Simulation summary

[r²SCAN] Cu3MnSe4 [I-42m]: mean phonon frequency (Cu) = 135 cm-1, mean phonon frequency (Mn) = 179 cm-1, mean phonon frequency (Se) = 142 cm-1
[r²SCAN+rVV10] ScOI [C2/m]: mean phonon frequency (Sc) = 259 cm-1, mean phonon frequency (O) = 448 cm-1, mean phonon frequency (I) = 83 cm-1
[r²SCAN] CsO3 [P21/c]: mean phonon frequency (Cs) = 57 cm-1, mean phonon frequency (O) = 361 cm-1
[r²SCAN+U] BaV(SO4)2 [R-3]: mean phonon frequency (Ba) = 90 cm-1, mean phonon frequency (V) = 245 cm-1, mean phonon frequency (S) = 688 cm-1, mean phonon frequency (O) = 511 cm-1
[r²SCAN] Mg2VN3 [Cmc21]: mean phonon frequency (Mg) = 312 cm-1, mean phonon frequency (V) = 380 cm-1, mean phonon frequency (N) = 539 cm-1
[r²SCAN] CaY4Si3O13 [P63]: mean phonon frequency (Ca) = 214 cm-1, mean phonon frequency (Y) = 181 cm-1, mean phonon frequency (Si) = 604 cm-1, mean phonon frequency (O) = 469 cm-1
[r²SCAN+rVV10] K2B2Se7 [C2/c]: mean phonon frequency (K) = 104 cm-1, mean phonon frequency (B) = 579 cm-1, mean phonon frequency (Se) = 151 cm-1
[r²SCAN] Cd4Be3Si3O12Te [P-43n]: mean phonon frequency (Cd) = 119 cm-1, mean phonon frequency (Be) = 660 cm-1, mean phonon frequency (Si) = 591 cm-1, mean phonon frequency (O) = 507 cm-1, mean phonon frequency (Te) = 116 cm-1
[r²SCAN] perovskite KCuF3 [I4/mcm]: mean phonon frequency (K) = 124 cm-1, mean phonon frequency (Cu) = 222 cm-1, mean phonon frequency (F) = 253 cm-1
[r²SCAN+rVV10] ordered Mg0.5Cd0.5Te [I-42d]: mean phonon frequency (Mg) = 229 cm-1, mean phonon frequency (Cd) = 94 cm-1, mean phonon frequency (Te) = 100 cm-1
[r²SCAN+U] NiSeO3 [Pnma]: mean phonon frequency (Ni) = 200 cm-1, mean phonon frequency (Se) = 266 cm-1, mean phonon frequency (O) = 447 cm-1
[r²SCAN] Li2In2SiS6 [Cc]: mean phonon frequency (Li) = 265 cm-1, mean phonon frequency (In) = 121 cm-1, mean phonon frequency (Si) = 406 cm-1, mean phonon frequency (S) = 243 cm-1
[r²SCAN+rVV10] Ca2MgAs2 [Cmc21]: mean phonon frequency (Ca) = 167 cm-1, mean phonon frequency (Mg) = 253 cm-1, mean phonon frequency (As) = 142 cm-1
[r²SCAN+U] delafossite CoPdO2 [R-3m]: mean phonon frequency = 427 cm-1, Debye temperature of the mean phonon frequency = 819 K, widest phonon gap = 62 cm-1, zero point energy = 79.4 meV/atom, isochoric specific heat at 298 K = 0.351 J/(g K) [experiment: Debye temperature 310 K (along c, from out-of-plane resistivity)]
[r²SCAN] Hf2Pt2InBi [I-42d]: mean phonon frequency (Hf) = 124 cm-1, mean phonon frequency (Pt) = 121 cm-1, mean phonon frequency (In) = 144 cm-1, mean phonon frequency (Bi) = 113 cm-1
[r²SCAN+rVV10] ordered BaTe0.8Se0.2 [Immm]: mean phonon frequency (Ba) = 82 cm-1, mean phonon frequency (Te) = 84 cm-1, mean phonon frequency (Se) = 96 cm-1